Task: estimate the rev-vdW-DF2//r2SCAN+rVV10 result for the reaction O-H* + MoO2Br2 → O-MoO2Br* + HBr on hydroxylated m-ZrO2(-111) with 4.5 × 10¹⁴ bridging OH/cm² (1.33 nm² surface unit cell) (remark: not checked against measurements).
Answer: final-state energy with products adsorbed, relative to reactants at infinite separation -1.90 eV, ΔE, separated reactants → separated products -1.55 eV and ΔE_des (gaseous product) 0.35 eV

Task: estimate the HISS result for an O vacancy with added 2 H near the interface of amorphous HfO2 on monolayer WSe2 (2.0 Å into the a-HfO2 from interface 1) (remark: one site in one model; not checked against measurements).
Answer: energy required to remove 2 H as free atoms, with the charge staying at +1 4.52 eV and energy required to remove 2 H as free atoms, with the charge staying at 0 6.46 eV

Q: What does HSE06 (partly with r2SCAN force constants) + T-matrix and Boltzmann transport give for Cu_i in zinc blende GeSi (ordered model, q = +1, without phonon-carrier scattering) (remark: the same calculation in r2SCAN missed its lab check on dopants that give free carriers; the real, disordered material conducts heat much less well)?
A: The defect density required to reduce the lattice thermal conductivity by 10% at room temperature is 1.2e+18 cm^-3 and the defect density required to reduce the lattice thermal conductivity by 50% at room temperature is 4.6e+19 cm^-3.

Q: What does r2SCAN on HSE06 geometries give for interstitial O next to interstitial O in alpha-quartz SiO2 (P3221) (charge +1, spin 1/2, about C2 symmetry, nucleus: Si with 4 O at 1.59 to 1.64 Å, 2.83 Å from the atom with the most spin, mean of 2 alike) (remark: the isotropic part lacks core polarization)?
A: The ²⁹Si isotropic hyperfine coupling constant is -0.78 MHz and the axial spin-dipolar term b of the ²⁹Si A-tensor (A∥ = a_iso + 2b) is -0.61 MHz.

Q: What does r2SCAN ΔSCF on r2SCAN+rVV10 geometries give for a Si atom (bonded to 2 N and 2 C) of intact adsorbed SiMe2(NMe2)2 on bare AlN(10-10) surface (θ = 1.08 nm⁻²) (remark: its lab check passed, but had no case like this; at best metastable, as a reacted form is lower)?
A: The Si 2p3/2 binding energy (referenced to the vacuum level of the adsorbate-free surface, calibrated to one measured line) is 107.54 eV.

Task: estimate the r²SCAN result for nickel at the Σ7 (321)[-111] symmetric tilt grain boundary in body-centered cubic tungsten (W-site substitution, d = 0.6 Å from the GB plane, GB area per solute 0.94 nm²) (remark: this method missed its lab check).
Answer: solute segregation energy, referenced to a substitutional site in bulk W (negative values favour segregation) -1.43 eV

Q: What does r2SCAN ΔSCF on HSE06 geometries give for a C atom (bonded to 1 C at 1.47 Å and 3 Si at 1.79 to 1.82 Å; bonded to the added C; 7.3 Å into the 4H-SiC from the interface) at interstitial C (charge -2; 6.5 Å into the 4H-SiC from the interface) in a stack of heterostructure of SiO2 on 4H-SiC with (11-20) substrate orientation (remark: atoms' shifts narrowly missed their lab check; one small model of the interface)?
A: The ΔEB(C 1s) relative to the mean EB inside the 4H-SiC without the defect is -1.74 eV.

Q: What does r²SCAN give for an O atom (bonded to 3 In and 1 Zn; 2.51 Å from the defect) at an O vacancy holding two H (charge +2; as one H on metal and a hydroxyl; the missing O was bonded to 2 In, 1 Ga and 1 Zn; nearest metals Ga at 1.8 Å, In at 2.2 Å, Zn at 2.5 Å, In at 2.5 Å and In at 3.6 Å) in amorphous oxide with a metal composition of In:Ga:Zn = 2:3:1 (remark: such values missed their lab check; a learned potential made the glass)?
A: The NQCC C_Q for ¹⁷O is 2.97 MHz and the η (EFG) is 0.69.

Task: estimate the PBEsol result for S substituting for Al at the metastable form of the coincidence interface of Al3Sc(111) with N-terminated wurtzite AlN(000-1) (one impurity atom per 1.16 nm², near-coincidence match of 4:13 surface cells, in-plane rotation 13.9°, misfit accommodated by straining AlN 3.2% and 3.2%) (remark: not checked against measurements; an idealized interface, with no sites tried inside the AlN; the clean interface may be only metastable; the solute relaxes over 1 Å off that site).
Answer: segregation energy at the most stable site, relative to a substitutional site in bulk Al3Sc (negative = favorable segregation) -1.84 eV

Q: What does transition-state theory on r2SCAN+rVV10 give for the reaction RuO4 → RuO3* + O* at a full inhibitor layer of acetylacetone (enol) (bound by Hacac → C5H7O2* + ½ H2; 2.7 per nm²) on clean Cu(111) (cell footprint 1.48 nm², gas pressure set to 10 Pa) (remark: not checked against measurements; the inhibitors move aside, over an unknown barrier; with estimated vibrations)?
A: The kB T² d ln k/dT for the reaction from the adsorbed state at 250 °C is 0.65 eV, the log₁₀ of the Arrhenius prefactor for the surface reaction starting from the adsorbed state, in s⁻¹, at 250 °C is 13.2, the log k (base 10, k in s⁻¹) for the surface reaction from the adsorbed state at 250 °C is 6.9, the lg(k_rev/s⁻¹), T = 250 °C is 11.0 and the log10 of the site-normalized forward reaction rate in s⁻¹ at 250 °C, treating the reaction as irreversible is 4.3.

Task: estimate the HSE06 on r2SCAN geometries result for an O atom (bonded to 1 In, 1 Ga and 1 Zn; 2.80 Å from the defect) at an O vacancy holding one H (charge -1; as H on metal; the missing O was bonded to 2 Ga and 1 Zn; nearest metals Zn at 1.4 Å, Ga at 1.4 Å, Ga at 2.0 Å, Zn at 3.4 Å and Zn at 3.7 Å) in amorphous InGaZnO4 (cooled at 3 K/ps) (remark: such values missed their lab check; a learned potential made the glass; it may ionize in a larger cell; metals trap two of the electrons, and in HSE06 such forms are almost never as stable as charge +1).
Answer: NQCC C_Q for ¹⁷O 5.72 MHz

Task: estimate the LDA result for CaZrO3 perovskite ((001)-oriented film under +3% biaxial strain, space group Cc) (remark: not checked against measurements).
Answer: strain energy E_strain relative to the zero-stress cell 122.3 meV per formula unit and mean in-plane stress (positive for tension) 5.9 GPa

Task: estimate the r2SCAN+rVV10 result for wurtzite AlN alloyed with Ga at 66.7% of the cation sites (zero stress, one Ga32Al16N48 special quasirandom structure (SQS), single-domain) (remark: not checked against measurements).
Answer: stiffness matrix element C11 378 GPa, stiffness matrix element C12 138 GPa, stiffness matrix element C13 100 GPa, stiffness matrix element C33 405 GPa and stiffness matrix element C44 103 GPa

Task: estimate the LAK on r2SCAN geometries result for an O atom (bonded to 2 In and 1 Zn; to 3 In and 1 Zn without the defect; 2.76 Å from the defect) at an O vacancy holding one H (charge -1; as H on metal; the missing O was bonded to 1 In, 1 Ga and 1 Zn; nearest metals In at 1.7 Å, In at 2.0 Å, In at 2.3 Å, Zn at 2.3 Å and Zn at 3.7 Å) in amorphous In-Ga-Zn oxide (In:Ga:Zn = 5:1:6) (remark: such values missed their lab check; a learned potential made the glass; the structure isn't a minimum in HSE06; metals trap two of the electrons, and in HSE06 such forms are almost never as stable as charge +1).
Answer: NQCC C_Q for ¹⁷O 4.16 MHz

Q: What does r2SCAN-D4/SMD//B3LYP-D4 give for the aqueous cleavage of the Si-C bond of Si(OH)3-CH3 (a cluster model of a low-k organosilicate) by HF (3 further explicit waters, etchant at 1 mol/L, associative path) (remark: this method missed its lab check)?
A: The overall free-energy barrier ΔG‡ (25 °C, largest climb from the reactants or any earlier minimum) is 145.7 kJ mol⁻¹ and the base-10 logarithm of the per-bond Eyring rate in s⁻¹ at 25 °C and an etchant concentration of 1 mol L⁻¹ is -12.7.

Q: What does r2SCAN with HSE06 band edges give for Hf_Ca in α-CaF2 (using elemental reference phases for the atomic chemical potentials) (remark: not checked against measurements)?
A: The formation energy for EF in the middle of the band gap is -0.24 eV and the favoured charge state with the Fermi energy at the middle of the band gap is 2 e.

Q: What does transition-state theory on r2SCAN+rVV10 give for the reaction [C2H3O2]* + Hf(NMe2)4 → NMe2* + [C2H3O2]Hf(NMe2)3* (Hf(NMe2)4 = tetrakis(dimethylamido)hafnium) at a full inhibitor layer of acetic acid (bound by AcOH → C2H3O2* + ½ H2; 6.8 per nm²), less one molecule per cell, on clean Co(0001) (cell footprint 1.47 nm², gas pressure set to 10 Pa) (remark: not checked against measurements; an upper limit; from a constrained structure, not a true saddle; the true top may be higher; with estimated vibrations)?
A: The log₁₀ of the Arrhenius prefactor for the surface reaction starting from the adsorbed state, in s⁻¹, at 250 °C is 9.9 and the log k (base 10, k in s⁻¹) for the surface reaction from the adsorbed state at 250 °C is -7.5.

Q: What does a collision-limit estimate on PBE0-D3(BJ) give for the gas-phase reaction TiCl2(NMe2)2 → TiCl2(NMe2) + NMe2 (remark: not checked against measurements)?
A: The log10 of the upper-bound first-order rate constant (s⁻¹) in the high-pressure limit at 200 °C is -13.1, the log10 of the upper-bound first-order rate constant (s⁻¹) in the high-pressure limit at 300 °C is -7.5 and the log10 of the upper-bound first-order rate constant (s⁻¹) in the high-pressure limit at 400 °C is -3.5.

Q: What does harmonic transition-state theory on rev-vdW-DF2 give for the reaction of Al(CH3CH(CH2)CH3)2* with TaBr5* to form Al(CH3CH(CH2)CH3)2Br* and TaBr4* on Al-terminated Al3Ta(110) (remark: this method missed its lab check on barriers)?
A: The log10 kb (s⁻¹ per site, unit coverages) at 300 °C is 0.9.

Q: What does CCSD(T)//ωB97X-D3(BJ) give for Cl-atom loss on electron ionization of gaseous InCl3(PH3) (products: InCl2(PH3)⁺ + Cl + 2 e⁻) (remark: not checked against measurements)?
A: The thermodynamic threshold energy at 0 K is 10.92 eV.

Q: What does rev-vdW-DF2 give for RhCl(CO) adsorbed on Rh(211) with a precoverage of 5.6 CO nm⁻² (1.07 nm² surface supercell) (remark: an adsorbed state may be short-lived)?
A: The q_Bader(ads) is -0.30 e, the work-function difference between the surface with and without the adsorbate is -0.10 eV and the wavenumber of the stiffest harmonic adsorbate mode is 1827 cm^-1.

Task: estimate the PBE0-D4//rev-vdW-DF2 result for the sublimation Zn4(dmae)4(Et)4(s) → Zn4(dmae)4(Et)4(g) (P21/c molecular crystal, primitive cell of 4 formula units, disorder represented by an ordered model) (remark: the same calculation in rev-vdW-DF2 missed its lab check on differences between like compounds).
Answer: sublimation energy at 0 K without ZPE 137.4 kJ mol⁻¹, ΔH_sub(298 K) estimated as ΔE_static − 2RT 132.4 kJ mol⁻¹ and dispersion component (D4) of the static energy of sublimation 151.4 kJ mol⁻¹

Q: What does PBEsol ΔSCF on HSE06 geometries give for an O atom (bonded to 1 Si at 1.62 Å and 1 Sn at 1.95 Å with an angle of 131°; 0.6 Å into the amorphous SiO2 from the interface) in a stack of amorphous SiO2 on rutile SnO2(101) (remark: atoms' shifts narrowly missed their lab check; one small model of the interface; includes this model's interface dipole)?
A: The core-level O 1s binding-energy shift (relative to the mean line inside the rutile SnO2) is -0.21 eV, the initial-state part of the O 1s shift (relative to the mean line inside the rutile SnO2) is -1.03 eV and the final-state (screening) part of the O 1s shift (relative to the mean line inside the rutile SnO2) is 0.82 eV.

Task: estimate the r²SCAN result for an In atom (neighbours O at 2.08, 2.08, 2.13, 2.20 and 2.22 Å; nearest metal Ga at 3.18 Å; 4.36 Å from the defect) at an O vacancy (charge +1; the missing O was bonded to 3 In and 1 Ga; nearest metals Ga at 1.7 Å, In at 2.2 Å, In at 2.5 Å, In at 2.9 Å and In at 3.4 Å) in amorphous oxide with a metal composition of In:Ga:Zn = 3:1:1 (remark: not checked against measurements; a learned potential made the glass; this method's Ga and In couplings were 30 to 70% too small in two measured radicals; the isotropic part lacks core polarization; this form is never the stable one in HSE06).
Answer: isotropic ¹¹⁵In HFCC 51.3 MHz, weakest principal hyperfine coupling to the indium-115 nucleus 50.7 MHz, principal value of A(¹¹⁵In) with the second-largest magnitude 51.3 MHz and ¹¹⁵In HFCC (largest-magnitude principal component) 51.9 MHz